crystal, theory, remark, result
NaHoS₂(101̄4) (R3̄m)/BaO₂(001) (I4/mmm) junction, r²SCAN+rVV10, -, work of interfacial separation 1.09 J/m^2; shortest distance across the interface 2.25 angstrom; interface dipole Δ 1.48 eV
Cu(001) on top of C-ended MoC(0001), r²SCAN+rVV10, -, work of separation (WoS) 4.85 J/m^2; work of adhesion W_ad (at most 2γ_metal) 4.04 J/m^2; wetting angle θ 0 °; equilibrium interface separation d_eq 1.30 angstrom
TiSi₂(010) (Cmcm)/V(110) (Im3̄m) junction, r²SCAN+rVV10, -, work of interfacial separation 5.52 J/m^2; shortest distance across the interface 2.47 angstrom; contact potential difference V_CPD 0.28 eV
Au(001) on HfO2(001) (baddeleyite structure), r²SCAN+rVV10, this method failed a lab check: a work of adhesion's change between two substrates, work of separation (WoS) 0.82 J/m^2; work of adhesion W_ad (at most 2γ_metal) 0.82 J/m^2; wetting angle θ 114 °
SrNiF₆(112̄0) (R3̄m)/CrN(100) (Fm3̄m) junction, r²SCAN+rVV10, -, work of interfacial separation 2.99 J/m^2; shortest distance across the interface 1.83 angstrom; interface dipole Δ 3.59 eV
Sr₂B₂O₅(101) (P2₁/c)/Ta₃N₅(001) (Cmcm) junction, r²SCAN+rVV10, -, work of interfacial separation 1.76 J/m^2; shortest distance across the interface 2.11 angstrom; interface dipole Δ -3.22 eV
SnO₂(110) (P4₂/mnm)/ScAlCO(011̄2) (R3̄m) junction, r²SCAN+rVV10, -, work of interfacial separation 1.72 J/m^2; shortest distance across the interface 1.79 angstrom; interface dipole Δ 2.37 eV
Ti₃Al(0001) (P6₃/mmc)/ScAlN₂(100) (Pmc2₁) [wurtzite (11-20)] junction, r²SCAN+rVV10, this method failed a lab check: work of separation, work of interfacial separation 3.30 J/m^2
NbO(110) (Pm3̄m)/ZrSiO₄(100) (I4₁/amd) junction, r²SCAN+rVV10, this method failed a lab check: work of separation, work of interfacial separation 1.27 J/m^2
Bi₄Se₃(0001) (R3̄m)/ScAl₃N₄(010) (Cm) [wurtzite (11-20)] junction, r²SCAN+rVV10, this method failed a lab check: work of separation, work of interfacial separation 0.66 J/m^2
Re(0001) on top of SrHfO₃(001), r²SCAN+rVV10, this method failed a lab check: a work of adhesion's change between two substrates, work of separation (WoS) 1.67 J/m^2; work of adhesion W_ad (at most 2γ_metal) 1.67 J/m^2; wetting angle θ 119 °
ScPt(110) (Pm3̄m)/TiC(100) (Fm3̄m) junction, r²SCAN+rVV10, -, work of interfacial separation 2.36 J/m^2; shortest distance across the interface 2.10 angstrom; contact potential difference V_CPD -0.96 eV
CaTi₂O₄(010) (Cmcm)/SrBiO₃(011) (P2₁/c) junction, r²SCAN+rVV10, this method failed a lab check: work of separation, work of interfacial separation 3.28 J/m^2
CdS(110) (F4̄3m)/Ba₂CaWO₆(112) (I4/m) junction, r²SCAN+rVV10, -, work of interfacial separation 0.82 J/m^2; shortest distance across the interface 2.16 angstrom; interface dipole Δ 1.07 eV
Y₂C(101̄4) (R3̄m)/Pd₄Se(001) (P4̄2₁c) junction, r²SCAN+rVV10, -, work of interfacial separation 3.78 J/m^2; shortest distance across the interface 2.10 angstrom; contact potential difference V_CPD -1.90 eV
Mg(101̄0) (P6₃/mmc)/InS(101) (Pnnm) junction, r²SCAN+rVV10, this method failed a lab check: work of separation, work of interfacial separation 1.18 J/m^2
F-43m SiC(110) on Pnma YScO3(100), r²SCAN+rVV10, -, work of interfacial separation 2.97 J/m^2; shortest distance across the interface 1.69 angstrom; interface dipole Δ 2.54 eV
Ba₂ZnN₂(001) (I4/mmm)/BiInO₃(110) (Pna2₁) junction, r²SCAN+rVV10, -, work of interfacial separation 1.26 J/m^2; shortest distance across the interface 2.17 angstrom; interface dipole Δ -2.09 eV
Ru(0001) on top of OsO₂(110), r²SCAN+rVV10, this method failed its lab check, work of separation (WoS) 2.79 J/m^2; work of adhesion W_ad (at most 2γ_metal) 2.79 J/m^2; wetting angle θ 98 °
K(110) on top of Pt₂Si(112), r²SCAN+rVV10, -, work of separation (WoS) 1.60 J/m^2; work of adhesion W_ad (at most 2γ_metal) 0.26 J/m^2; wetting angle θ 0 °; equilibrium interface separation d_eq 2.25 angstrom
R-3m NaScO2(10-14) on F-43m CdTe(110), r²SCAN+rVV10, -, work of interfacial separation 0.37 J/m^2; shortest distance across the interface 2.25 angstrom; interface dipole Δ -1.06 eV
MoO₃(100) (Pnma)/MgTi₂O₅(001) (Cmcm) junction, r²SCAN+rVV10, -, work of interfacial separation 0.33 J/m^2; shortest distance across the interface 2.13 angstrom; interface dipole Δ 1.12 eV
MoO₃(100) (Pnma)/RbI(110) (Fm3̄m) junction, r²SCAN+rVV10, -, work of interfacial separation 0.23 J/m^2; shortest distance across the interface 2.92 angstrom; interface dipole Δ 0.92 eV
Sb(0001) on top of La₂SiO₅(100), r²SCAN+rVV10, this method failed a lab check: a work of adhesion's change between two substrates, work of separation (WoS) 0.40 J/m^2; work of adhesion W_ad (at most 2γ_metal) 0.40 J/m^2
CoAl(110) on top of TaB(111), r²SCAN+rVV10, -, work of separation (WoS) 4.24 J/m^2; work of adhesion W_ad (at most 2γ_metal) 4.24 J/m^2; wetting angle θ 54 °; equilibrium interface separation d_eq 1.74 angstrom
Pt₂Ge₃(001) (Pnma)/Al(110) (Fm3̄m) junction, r²SCAN+rVV10, -, work of interfacial separation 2.05 J/m^2; shortest distance across the interface 2.48 angstrom; contact potential difference V_CPD 0.51 eV
CoSi(100) (P2₁3)/LaMg(100) (Pm3̄m) junction, r²SCAN+rVV10, -, work of interfacial separation 2.87 J/m^2; shortest distance across the interface 2.53 angstrom; contact potential difference V_CPD 2.09 eV
MgAl₂O₄(110) (Fd3̄m)/Sb₂Se₃(100) (Pnma) junction, r²SCAN+rVV10, -, work of interfacial separation 0.60 J/m^2; shortest distance across the interface 2.20 angstrom; interface dipole Δ 0.57 eV
Cd(0001) on top of CeO₂(111), r²SCAN+rVV10, this method failed a lab check: a work of adhesion's change between two substrates, work of separation (WoS) 0.79 J/m^2; work of adhesion W_ad (at most 2γ_metal) 0.79 J/m^2; wetting angle θ 45 °
Lu(101̄0) (P6₃/mmc)/SrSnO₃(010) (Pnma) junction, r²SCAN+rVV10, this method failed a lab check: work of separation, work of interfacial separation 1.67 J/m^2
Pnma NiGe(101) on C2/m AlNbO4(110), r²SCAN+rVV10, this method failed a lab check: work of separation, work of interfacial separation 1.26 J/m^2
La₂O₂S(011̄1) (P3̄m1)/Ba₂Bi₂O₅(100) (P2₁/c) junction, r²SCAN+rVV10, -, work of interfacial separation 0.53 J/m^2; shortest distance across the interface 2.46 angstrom; interface dipole Δ 0.34 eV